1. PdCa8 [#225]: LDA formation energy -0.18 eV/atom
2. MgZn3Se2Te2 [P3m1]: r2SCAN formation energy -0.77 eV/atom